At the DFT (PBEsol) level, a neutral Se-on-S antisite in La4IrSe2S [P2/m] (32-atom cell) shows a density of states within about 0.4 eV of the Fermi level of 0.691 states/eV per atom.

At the r2SCAN meta-GGA level, the (101) surface of Ta5W4Cu [P4/mmm] (12.6 Å film) shows a mean distance to the nearest neighbour of 2.695 Å, a distance between the film's outermost nuclei of 11.60 Å and a shortest distance between two atoms of 2.575 Å.

According to r2SCAN+rVV10, a palladium dopant on a tantalum site in trigonal TaSi2 (tantalum disilicide) [P3112] (1 in 9) has a density of states within about 0.4 eV of the Fermi level of 0.282 states/eV per atom.

At the SOGGA level, a scandium dopant on an yttrium site in monoclinic YRuAl11 intermetallic [C2/m] (1 in 4) shows a density of states within about 0.4 eV of the Fermi level of 0.430 states/eV per atom.

According to r2SCAN meta-GGA, orthorhombic MoPt2 intermetallic [Immm] has a density of states within about 0.2 eV of the Fermi level of 0.602 states/eV per atom and a mean Fermi velocity of 5.391 10⁵ m/s.

At the r2SCAN+rVV10 level, Hf2ZrNiPd3As4 [Cm] shows a volume of 19.1 Å³ per atom.

At the r2SCAN meta-GGA level, rhombohedral CoAuSn6 intermetallic [R-3] shows a density of states within about 0.2 eV of the Fermi level of 0.504 states/eV per atom.

At the r2SCAN meta-GGA level, a neutral chlorine-site vacancy (5-fold site) in monoclinic francium copper chloride FrCuCl3 [C2/c] (30-atom cell) shows a net spin moment of the cell of 5 μB and a largest spin moment on one atom of 0.576 μB.